{"formula": "TaSr3P4", "sg": "Pnma", "xc": "r2SCAN+rVV10", "density of states at the Fermi level with spin-orbit coupling [per eV per atom]": 0.08}
{"formula": "AuCoLa2", "sg": "Amm2", "xc": "r2SCAN", "net magnetic moment μ [μB/atom]": 0.00}
{"formula": "Ba2TlSbO6", "sg": "Fm-3m", "xc": "r2SCAN", "average net Bader charge per Tl atom [e]": 1.71, "average net Bader charge per Ba atom [e]": 1.60, "average net Bader charge per Sb atom [e]": 3.04, "average net Bader charge per O atom [e]": -1.33}
{"formula": "Sn4Ni", "sg": "P4/mmm", "xc": "r2SCAN", "B0 [GPa]": 69}
{"formula": "Pd16Sr3O32", "sg": "P-1", "xc": "r2SCAN", "DOS(EF) [per eV per atom]": 0.28}
{"formula": "Y4Sb2Te", "sg": "I-42d", "xc": "r2SCAN+rVV10", "number of 4d electrons per yttrium atom in filled states": 2.2, "mean energy of the filled yttrium 4d states measured from the Fermi level [eV]": -2.34, "number of 5s electrons per antimony atom in filled states": 1.5, "mean energy of the filled antimony 5s states measured from the Fermi level [eV]": -9.93, "number of 5p electrons per antimony atom in filled states": 3.8, "mean energy of the filled antimony 5p states measured from the Fermi level [eV]": -3.09}
{"formula": "La2Cu3ZnAl4", "sg": "P-4m2", "xc": "r2SCAN", "remark": "metallic, and in good metals electrons carry most of the heat", "B/G ratio": 1.91, "compressional wave velocity [km s⁻¹]": 5.13, "speed of sound (transverse waves) [km s⁻¹]": 2.85, "average elastic wave velocity vm [km s⁻¹]": 3.17, "θD [K]": 354, "minimum phonon thermal conductivity [W/(m·K)]": 0.85}
{"formula": "TaAgAu2", "sg": "R3m", "xc": "r2SCAN", "interband contribution to ε2 at 3 eV": 7.7, "interband contribution to ε2 at 5 eV": 7.7}